Relaxed structures from a DFT study of interstitial Mo at the 90° Shockley partial in Si (Fd-3m)

They can include metastable forms and reference structures, such as a clean host or a free molecule. Learned potentials proposed many of the starting structures, and made any amorphous part.

The defect in the dipole's cell (MoSi576, charge -2), relaxed in r2SCAN:
577
Lattice="18.8433 -18.9121 -0.0004 21.0148 18.9121 -0.0003 0 0 15.3992" pbc="T T T"
Si 16.572 -15.343 0.046
Si 16.467 -12.984 0.022
Si 23.088 -12.986 0.042
Si 18.679 -12.197 0.026
Si 25.258 -12.147 0.043
Si 11.928 -9.861 0.015
Si 25.226 -9.813 0.005
Si 7.474 -6.664 0.037
Si 9.703 -5.794 0.037
Si 31.853 -2.808 0.005
Si 35.38 2.765 0.039
Si 30.749 3.336 0.02
Si 30.725 5.762 0.016
Si 32.953 6.652 0.02
Si 26.253 9.05 0.005
Si 28.493 9.848 0.02
Si 21.755 12.213 0.018
Si 17.352 13.003 0.006
Si 23.971 12.999 0.032
Si 17.265 15.355 0.029
Si 19.441 16.162 0.044
Si 21.015 -16.149 0.074
Si 9.694 -3.377 0.06
Si 5.073 -2.749 0.087
Si 31.671 -0.444 0.073
Si 38.026 -0.384 0.084
Si 2.502 0.406 0.142
Si 35.8 0.419 0.074
Si 8.646 2.902 0.127
Si 4.346 3.572 0.088
Si 23.878 15.359 0.061
Si 4.752 -0.391 0.231
Si 9.09 0.622 0.522
Si 11.353 0.631 1.432
Si 15.729 -0.397 1.71
Si 13.142 -3.477 1.828
Si 15.439 -2.744 1.834
Si 22.365 -0.385 1.849
Si 17.985 0.395 1.787
Si 18.273 2.745 1.836
Si 11.771 2.913 1.791
Si 13.984 3.601 1.816
Si 13.105 -13.014 1.948
Si 15.327 -12.205 1.943
Si 15.296 -9.838 1.918
Si 21.945 -9.842 1.927
Si 28.519 -9.783 1.887
Si 17.525 -9.053 1.916
Si 10.811 -9.036 1.943
Si 24.139 -9.032 1.927
Si 30.745 -6.769 1.916
Si 17.554 -6.691 1.885
Si 24.158 -6.69 1.902
Si 10.824 -6.63 1.95
Si 32.929 -5.966 1.916
Si 13.079 -5.859 1.877
Si 19.785 -5.9 1.888
Si 26.358 -5.909 1.897
Si 26.411 -3.574 1.899
Si 32.865 -3.638 1.927
Si 19.889 -3.541 1.86
Si 22.122 -2.737 1.871
Si 24.606 0.414 1.865
Si 24.949 2.755 1.885
Si 27.25 3.485 1.909
Si 20.509 3.551 1.86
Si 14.05 5.94 1.855
Si 20.624 5.91 1.883
Si 27.329 5.86 1.916
Si 29.596 6.61 1.933
Si 16.256 6.709 1.873
Si 22.858 6.701 1.898
Si 9.686 6.811 1.872
Si 29.608 9.018 1.941
Si 16.279 9.053 1.9
Si 22.895 9.064 1.919
Si 11.904 9.824 1.887
Si 25.129 9.846 1.931
Si 18.477 9.858 1.91
Si 18.444 12.211 1.933
Si 20.643 13.005 1.946
Si 17.706 -16.141 1.98
Si 19.9 -15.348 1.992
Si 19.791 -12.992 1.958
Si 21.986 -12.196 1.961
Si 6.32 -5.891 1.967
Si 6.249 -3.517 2.001
Si 28.606 -2.868 1.978
Si 35.009 -2.761 1.953
Si 8.467 -2.65 2.019
Si 34.778 -0.398 2.006
Si 39.06 0.414 2.027
Si 31.993 2.661 1.969
Si 5.442 2.771 2.024
Si 34.201 3.531 1.963
Si 7.568 3.667 2.039
Si 7.509 6 1.974
Si 25.107 12.216 1.954
Si 20.546 15.36 1.972
Si 22.743 16.153 1.991
Si 1.441 -0.396 2.06
Si 32.564 0.35 2.066
Si 5.814 0.423 2.184
Si 29.345 -0.627 2.293
Si 8.09 -0.311 2.379
Si 12.368 -0.304 3.427
Si 14.658 0.405 3.61
Si 12.02 -2.648 3.743
Si 19.043 -0.4 3.728
Si 14.99 2.749 3.733
Si 10.771 3.765 3.741
Si 18.636 -9.843 3.846
Si 14.163 -9.056 3.839
Si 20.848 -9.048 3.847
Si 27.418 -9.039 3.817
Si 14.191 -6.674 3.807
Si 20.876 -6.69 3.819
Si 27.418 -6.72 3.818
Si 29.638 -6.046 3.837
Si 16.443 -5.906 3.804
Si 23.086 -5.884 3.823
Si 29.661 -3.747 3.839
Si 16.54 -3.542 3.768
Si 23.175 -3.528 3.808
Si 18.798 -2.754 3.78
Si 25.39 -2.739 3.814
Si 31.306 -0.598 3.817
Si 25.673 -0.391 3.783
Si 21.284 0.411 3.761
Si 28.359 2.665 3.839
Si 21.587 2.76 3.788
Si 17.211 3.54 3.763
Si 23.848 3.552 3.808
Si 17.32 5.896 3.794
Si 23.961 5.914 3.825
Si 10.778 6.07 3.784
Si 12.998 6.746 3.785
Si 19.535 6.7 3.81
Si 26.218 6.678 3.84
Si 13.001 9.067 3.809
Si 19.569 9.059 3.832
Si 15.196 9.85 3.825
Si 21.785 9.851 3.846
Si 21.014 -16.151 3.926
Si 16.561 -15.351 3.899
Si 16.46 -12.992 3.874
Si 23.086 -12.99 3.892
Si 18.673 -12.203 3.877
Si 25.256 -12.153 3.894
Si 11.925 -9.863 3.866
Si 25.224 -9.82 3.855
Si 7.475 -6.665 3.887
Si 9.704 -5.794 3.886
Si 9.695 -3.377 3.909
Si 31.797 -2.888 3.853
Si 5.075 -2.75 3.937
Si 27.93 0.326 3.863
Si 35.368 2.75 3.895
Si 30.713 3.361 3.868
Si 4.345 3.57 3.939
Si 30.71 5.776 3.864
Si 32.944 6.648 3.87
Si 26.25 9.056 3.856
Si 28.494 9.846 3.869
Si 15.166 12.187 3.85
Si 21.756 12.211 3.868
Si 17.346 13.007 3.859
Si 23.972 12.998 3.882
Si 17.251 15.358 3.884
Si 23.879 15.358 3.912
Si 19.431 16.162 3.898
Si 37.996 -0.389 3.951
Si 2.501 0.404 3.999
Si 35.754 0.4 3.959
Si 8.647 2.901 3.977
Si 4.753 -0.392 4.084
Si 9.095 0.622 4.37
Si 11.357 0.632 5.281
Si 15.726 -0.396 5.566
Si 17.982 0.394 5.647
Si 11.772 2.914 5.641
Si 28.519 -9.79 5.736
Si 30.737 -6.793 5.75
Si 17.549 -6.698 5.735
Si 13.078 -5.859 5.727
Si 19.779 -5.904 5.739
Si 26.356 -5.915 5.739
Si 26.433 -3.578 5.727
Si 13.14 -3.477 5.677
Si 19.878 -3.544 5.715
Si 28.635 -2.846 5.734
Si 15.436 -2.743 5.685
Si 22.108 -2.737 5.727
Si 22.345 -0.382 5.69
Si 24.584 0.408 5.693
Si 18.272 2.744 5.689
Si 24.944 2.752 5.732
Si 13.986 3.598 5.665
Si 20.507 3.551 5.714
Si 14.051 5.936 5.704
Si 20.624 5.91 5.735
Si 16.256 6.707 5.72
Si 9.686 6.806 5.722
Si 16.279 9.052 5.744
Si 11.906 9.808 5.739
Si 17.703 -16.145 5.829
Si 19.897 -15.35 5.842
Si 13.082 -13.045 5.797
Si 19.789 -12.995 5.807
Si 15.308 -12.224 5.792
Si 21.984 -12.198 5.811
Si 15.286 -9.851 5.768
Si 21.944 -9.844 5.776
Si 17.517 -9.062 5.766
Si 10.81 -9.036 5.793
Si 24.137 -9.034 5.776
Si 24.155 -6.692 5.75
Si 10.823 -6.63 5.8
Si 32.908 -5.954 5.774
Si 6.321 -5.892 5.817
Si 32.849 -3.615 5.8
Si 34.989 -2.743 5.803
Si 29.01 -0.534 5.76
Si 34.578 -0.396 5.831
Si 31.924 2.626 5.796
Si 27.245 3.5 5.754
Si 34.157 3.489 5.807
Si 27.322 5.871 5.769
Si 7.509 5.997 5.824
Si 29.591 6.614 5.789
Si 22.857 6.702 5.751
Si 29.606 9.02 5.794
Si 22.895 9.064 5.77
Si 25.128 9.849 5.783
Si 18.477 9.856 5.758
Si 18.443 12.21 5.78
Si 25.108 12.217 5.804
Si 20.643 13.003 5.794
Si 20.545 15.359 5.818
Si 22.742 16.15 5.841
Si 6.252 -3.518 5.85
Si 8.47 -2.651 5.868
Si 1.435 -0.4 5.914
Si 32.216 0.251 5.852
Si 39.048 0.408 5.879
Si 5.444 2.769 5.874
Si 7.569 3.665 5.889
Si 5.822 0.422 6.032
Si 8.096 -0.312 6.227
Si 12.366 -0.304 7.278
Si 14.654 0.406 7.463
Si 29.624 -3.755 7.644
Si 16.534 -3.543 7.618
Si 18.79 -2.753 7.633
Si 25.402 -2.747 7.649
Si 12.02 -2.648 7.594
Si 19.053 -0.4 7.585
Si 25.603 -0.393 7.628
Si 27.831 0.312 7.565
Si 21.3 0.409 7.623
Si 14.988 2.75 7.585
Si 21.59 2.76 7.641
Si 17.209 3.541 7.614
Si 10.771 3.763 7.592
Si 17.319 5.897 7.643
Si 10.779 6.068 7.635
Si 12.999 6.739 7.636
Si 16.551 -15.357 7.743
Si 16.454 -12.997 7.72
Si 23.086 -12.99 7.741
Si 18.668 -12.206 7.725
Si 25.256 -12.154 7.743
Si 11.922 -9.868 7.714
Si 18.633 -9.846 7.695
Si 25.222 -9.822 7.704
Si 14.16 -9.059 7.689
Si 20.847 -9.051 7.697
Si 27.416 -9.044 7.664
Si 7.475 -6.663 7.737
Si 14.189 -6.676 7.657
Si 20.873 -6.693 7.669
Si 27.414 -6.727 7.661
Si 29.632 -6.055 7.66
Si 16.441 -5.907 7.654
Si 23.084 -5.889 7.672
Si 9.704 -5.793 7.736
Si 23.183 -3.535 7.652
Si 31.745 -2.858 7.725
Si 28.34 2.64 7.671
Si 35.354 2.745 7.734
Si 30.7 3.34 7.715
Si 23.852 3.548 7.66
Si 30.704 5.763 7.716
Si 23.962 5.911 7.676
Si 32.938 6.641 7.719
Si 19.534 6.7 7.661
Si 26.215 6.686 7.693
Si 13.004 9.057 7.659
Si 19.569 9.058 7.681
Si 26.249 9.061 7.709
Si 15.198 9.841 7.669
Si 21.785 9.851 7.696
Si 28.493 9.85 7.72
Si 15.166 12.176 7.687
Si 21.757 12.21 7.716
Si 17.341 13.007 7.702
Si 23.974 12.996 7.733
Si 17.249 15.361 7.721
Si 19.427 16.161 7.741
Si 21.017 -16.152 7.773
Si 9.695 -3.376 7.759
Si 5.077 -2.751 7.786
Si 37.942 -0.394 7.778
Si 2.515 0.405 7.839
Si 35.671 0.386 7.759
Si 8.647 2.9 7.827
Si 4.346 3.57 7.787
Si 23.882 15.355 7.76
Si 31.182 -0.577 7.865
Si 4.762 -0.393 7.929
Si 9.095 0.621 8.221
Si 11.355 0.631 9.132
Si 29.028 -0.575 9.318
Si 15.727 -0.396 9.415
Si 13.14 -3.477 9.529
Si 15.437 -2.743 9.537
Si 17.982 0.395 9.497
Si 18.271 2.745 9.54
Si 11.772 2.914 9.492
Si 13.985 3.599 9.519
Si 13.089 -13.032 9.645
Si 15.315 -12.217 9.641
Si 15.29 -9.846 9.617
Si 21.947 -9.841 9.626
Si 28.519 -9.788 9.585
Si 17.52 -9.058 9.615
Si 10.811 -9.036 9.642
Si 24.141 -9.031 9.625
Si 30.735 -6.784 9.583
Si 17.551 -6.695 9.585
Si 24.161 -6.687 9.599
Si 10.823 -6.63 9.649
Si 32.917 -5.973 9.61
Si 13.078 -5.859 9.577
Si 19.781 -5.901 9.589
Si 26.365 -5.911 9.584
Si 26.438 -3.572 9.576
Si 32.863 -3.642 9.622
Si 19.881 -3.542 9.56
Si 28.657 -2.877 9.562
Si 34.998 -2.759 9.649
Si 22.111 -2.735 9.57
Si 22.362 -0.382 9.56
Si 24.609 0.406 9.577
Si 31.951 2.638 9.649
Si 24.95 2.75 9.586
Si 27.252 3.49 9.596
Si 20.507 3.55 9.565
Si 14.05 5.937 9.558
Si 20.624 5.909 9.586
Si 27.325 5.865 9.613
Si 29.592 6.615 9.638
Si 16.256 6.707 9.57
Si 22.858 6.701 9.602
Si 9.686 6.807 9.572
Si 29.607 9.021 9.643
Si 16.28 9.051 9.592
Si 22.895 9.063 9.62
Si 11.905 9.814 9.581
Si 25.128 9.846 9.637
Si 18.477 9.856 9.606
Si 18.443 12.21 9.623
Si 20.643 13.003 9.64
Si 17.704 -16.144 9.67
Si 19.898 -15.349 9.687
Si 19.79 -12.993 9.655
Si 21.986 -12.196 9.659
Si 6.321 -5.892 9.668
Si 6.251 -3.518 9.701
Si 8.469 -2.651 9.719
Si 1.438 -0.399 9.74
Si 34.637 -0.406 9.708
Si 32.337 0.28 9.735
Si 39.054 0.41 9.685
Si 5.444 2.77 9.723
Si 34.175 3.507 9.655
Si 7.569 3.666 9.739
Si 7.509 5.998 9.673
Si 25.108 12.216 9.657
Si 20.547 15.358 9.662
Si 22.744 16.151 9.685
Si 5.821 0.422 9.883
Si 8.095 -0.312 10.079
Si 12.366 -0.304 11.128
Si 14.655 0.405 11.313
Si 12.018 -2.648 11.444
Si 19.051 -0.399 11.436
Si 28.076 0.304 11.352
Si 14.988 2.749 11.436
Si 10.771 3.765 11.442
Si 18.639 -9.84 11.545
Si 14.166 -9.053 11.538
Si 20.852 -9.045 11.546
Si 27.422 -9.032 11.513
Si 14.192 -6.672 11.506
Si 20.881 -6.686 11.517
Si 27.426 -6.711 11.509
Si 29.646 -6.028 11.497
Si 16.445 -5.904 11.504
Si 23.093 -5.88 11.52
Si 29.678 -3.723 11.497
Si 16.541 -3.541 11.469
Si 23.186 -3.523 11.493
Si 18.8 -2.752 11.484
Si 25.404 -2.73 11.486
Si 25.759 -0.389 11.458
Si 21.295 0.409 11.476
Si 28.392 2.658 11.505
Si 21.591 2.759 11.492
Si 17.209 3.541 11.465
Si 23.853 3.549 11.509
Si 17.318 5.898 11.493
Si 23.963 5.91 11.527
Si 10.778 6.071 11.485
Si 12.996 6.75 11.487
Si 19.533 6.701 11.51
Si 26.222 6.669 11.544
Si 13 9.071 11.507
Si 19.569 9.06 11.53
Si 15.2 9.842 11.518
Si 21.785 9.852 11.545
Si 15.172 12.175 11.535
Si 21.015 -16.15 11.621
Si 16.567 -15.347 11.59
Si 16.464 -12.988 11.569
Si 23.087 -12.988 11.59
Si 18.676 -12.199 11.574
Si 25.258 -12.15 11.592
Si 11.928 -9.858 11.564
Si 25.227 -9.815 11.553
Si 7.475 -6.665 11.588
Si 9.703 -5.795 11.587
Si 9.694 -3.378 11.61
Si 31.832 -2.907 11.575
Si 5.075 -2.75 11.635
Si 38.017 -0.388 11.609
Si 35.786 0.408 11.58
Si 35.375 2.757 11.58
Si 30.735 3.372 11.561
Si 4.346 3.571 11.636
Si 30.72 5.784 11.565
Si 32.952 6.656 11.569
Si 26.252 9.05 11.561
Si 28.494 9.846 11.572
Si 21.756 12.212 11.565
Si 17.349 13.002 11.55
Si 23.972 12.999 11.582
Si 17.259 15.352 11.569
Si 23.879 15.358 11.609
Si 19.437 16.16 11.586
Si 2.502 0.405 11.682
Si 8.646 2.901 11.677
Si 31.45 -0.608 11.752
Si 4.752 -0.392 11.776
Si 9.093 0.622 12.073
Si 29.387 -0.641 13.023
Si 11.354 0.632 12.982
Si 15.725 -0.397 13.266
Si 17.98 0.396 13.347
Si 11.771 2.914 13.341
Si 28.52 -9.782 13.435
Si 30.744 -6.761 13.425
Si 17.557 -6.689 13.434
Si 24.161 -6.688 13.449
Si 13.079 -5.859 13.427
Si 19.788 -5.897 13.438
Si 26.361 -5.904 13.431
Si 26.409 -3.568 13.41
Si 13.141 -3.477 13.378
Si 19.895 -3.539 13.412
Si 28.608 -2.875 13.36
Si 15.438 -2.744 13.385
Si 22.131 -2.736 13.423
Si 22.4 -0.386 13.384
Si 24.66 0.408 13.383
Si 18.272 2.746 13.39
Si 24.961 2.75 13.43
Si 27.269 3.457 13.445
Si 13.984 3.601 13.367
Si 20.507 3.552 13.414
Si 14.049 5.941 13.406
Si 20.623 5.911 13.435
Si 16.255 6.709 13.419
Si 9.686 6.812 13.423
Si 16.28 9.052 13.442
Si 11.903 9.83 13.434
Si 17.707 -16.14 13.523
Si 19.901 -15.346 13.538
Si 13.109 -13.009 13.495
Si 19.792 -12.991 13.505
Si 15.331 -12.202 13.491
Si 21.987 -12.194 13.509
Si 15.299 -9.834 13.467
Si 21.947 -9.841 13.476
Si 17.528 -9.05 13.465
Si 10.812 -9.036 13.493
Si 24.141 -9.03 13.474
Si 10.823 -6.63 13.5
Si 32.937 -5.981 13.471
Si 6.319 -5.891 13.517
Si 32.884 -3.657 13.5
Si 35.02 -2.764 13.499
Si 34.811 -0.397 13.526
Si 32.611 0.364 13.515
Si 31.999 2.67 13.483
Si 34.207 3.538 13.505
Si 27.338 5.842 13.466
Si 7.509 6.001 13.523
Si 29.6 6.609 13.491
Si 22.857 6.702 13.451
Si 29.609 9.017 13.496
Si 22.895 9.064 13.47
Si 25.128 9.846 13.484
Si 18.478 9.857 13.457
Si 18.445 12.21 13.477
Si 25.106 12.217 13.505
Si 20.644 13.004 13.491
Si 20.547 15.36 13.514
Si 22.744 16.153 13.537
Si 6.249 -3.517 13.55
Si 8.467 -2.651 13.569
Si 1.444 -0.395 13.599
Si 39.064 0.415 13.551
Si 5.442 2.771 13.573
Si 7.568 3.668 13.589
Si 5.814 0.423 13.731
Si 8.09 -0.312 13.928
Si 12.364 -0.305 14.978
Si 14.651 0.406 15.161
Si 16.542 -3.541 15.316
Si 18.801 -2.751 15.329
Si 12.019 -2.648 15.293
Si 19.065 -0.399 15.275
Si 25.678 -0.366 15.341
Si 21.319 0.406 15.306
Si 14.987 2.75 15.284
Si 21.596 2.758 15.336
Si 17.208 3.543 15.314
Si 10.77 3.765 15.292
Si 17.317 5.901 15.344
Si 10.778 6.071 15.335
Si 12.996 6.751 15.335
Si 18.641 -9.838 15.395
Si 14.166 -9.053 15.389
Si 20.854 -9.043 15.396
Si 27.422 -9.028 15.364
Si 14.193 -6.672 15.356
Si 20.883 -6.685 15.368
Si 27.409 -6.703 15.363
Si 29.647 -6.07 15.372
Si 16.446 -5.904 15.353
Si 23.096 -5.88 15.371
Si 29.668 -3.777 15.369
Si 23.206 -3.524 15.352
Si 25.425 -2.725 15.355
Mo 29.519 -1.408 15.37
Si 27.96 0.316 15.392
Si 28.387 2.649 15.393
Si 23.859 3.546 15.354
Si 23.965 5.909 15.373
Si 19.533 6.703 15.36
Si 26.223 6.669 15.387
Si 13.001 9.074 15.357
Si 19.568 9.061 15.382
Si 15.203 9.837 15.373
Si 21.784 9.853 15.395
Si 15.178 12.167 15.396
